PbSnO2 (P2_1/m, no. 11), 2D sheet, 2-layer slab by rev-vdW-DF2 => ionization energy 4.40 eV
alpha-quartz-type GaAsO4 by r2SCAN (remark: doubtful: two programs disagree under PBEsol) => mean distance to the nearest neighbour 1.708 Å, mean distance from As to its 4 nearest neighbours 1.684 Å
SnHfGeSiO8 (Pmmm, no. 47) by SevenNet-l3i5 (machine-learned potential) (remark: doubtful: the cell and its end members may not have kept one structure) => energy of mixing from SnGe2SiO8 and SnHf2SiO8 in the Pmmm structure 55.84 meV/atom
Ba2ZnCdO2Se2 (Pm) by PBE => density 5.526 g/cm³, mean distance to the nearest neighbour 2.360 Å, lattice constant b 3.862 Å, lattice constant c 13.91 Å, β of the conventional cell 94.83 °, mean distance from Zn to its nearest neighbour 1.923 Å
TiSSe (P3m1, no. 156) by optB88-vdW => density of states within about 0.2 eV of the Fermi level 0.239 states/eV per atom, mean Fermi velocity 3.579 10⁵ m/s
rock-salt VC (Fm-3m), (001) surface, 12.3 Å film by AM05 => density of states within about 0.2 eV of the Fermi level 0.539 states/eV per atom
ordered Cd0.5Zn0.5Te (P3m1, no. 156) by bond-order (force field) => volume 30.7 Å³ per atom
SnO2 (0001) surface (P3_121, no. 152), 8.3 Å thick film by HSE06 => ionization energy 8.58 eV; vs measured: SnO2 (P42/mnm): ionisation energy = 7.9 eV (valence band maximum relative to vacuum)
La3Ag4Sn4 (Immm, no. 71) by PET-MAD-S 1.6 (machine-learned potential) => formation energy -0.64 eV per atom
Pb2Ge5Si5 (P3m1), Sb substituting for Pb (site 2 of 2), 1 in 6 by PBE => density of states within about 0.4 eV of the Fermi level 0.154 states/eV per atom
Ga3Al2PAs4 (R3m), S substituting for As (site 4 of 4), 6.25% S by r2SCAN => calculated widest gap near the Fermi level 0.992 eV, calculated gap between filled and empty levels 0.000 eV
ordered GaP0.125As0.875 (Cm, no. 8) by MACE-MPA-0 (machine-learned potential) => volume 23.3 Å³ per atom
GaAlWO6 (P-421m) by PBE0@PBE => calculated smallest direct gap 3.878 eV
zinc blende TlBi (110) surface, 5.0 Å thick film by PBE => electron affinity 3.88 eV
W2MoNbS8 (P-6m2, no. 187), antimony-on-tungsten substitution, 1 in every 6 substituted by PBE+D3(BJ) => lattice constant a 3.235 Å, lattice constant c 23.93 Å, mean distance from the doped site to its 6 nearest neighbours 2.601 Å, change in volume per atom 2.523 %
MgCdZn4O6 (Pmm2, no. 25) by PBEsol => lattice constant a 3.274 Å, lattice constant b 9.909 Å, lattice constant c 4.616 Å